First-principles data

ordered Al₄.₅Ga₁.₅N in P3̄m1, no. 164
functional: MS-B86bl
remark: doubtful: it includes the strain energy of another functional's geometry
formation energy: -0.03 eV per atom

MoCu intermetallic in Pmma, no. 51
functional: HSE
volume: 13.7 Å³ per atom

ordered Cs₀.₅Rb₁.₅PBr₅ in Pmm2, no. 25
functional: HSE
elastic Debye temperature: 120.5 K

C14H24Si2 in C2/m, at 2 GPa
functional: HSE06+D3
remark: doubtful
electron effective mass: 1.79 electron masses

lanthanum lutetium vanadium oxide (LaLuV₂O₈) in I4̄m2, no. 119, (100) plane strained biaxially by -0.8%
functional: GGA-PBEsol
remark: doubtful
hole mass (harmonic mean over directions): 1.512 m_e

RbSiO in I4/mmm, no. 139
functional: GGA-PBEsol
reflectance at 589 nm: 48.41 %
refractive index at 589 nm: 2.027
extinction coefficient at 589 nm: 2.560
refractive index at 193 nm: 1.078
extinction coefficient at 193 nm: 0.397

sodium lanthanum silver chloride (NaLaAg₂Cl₆) in R3, no. 146, P = 6 GPa
functional: r²SCAN
remark: doubtful
hole mass (harmonic mean over directions): 1.165 m_e

Mg₃Sc₂Co₂ intermetallic in C2/m, no. 12, -0.8% [001] uniaxial strain
functional: PET-OMat-S (machine-learned potential)
volume: 18.6 Å³ per atom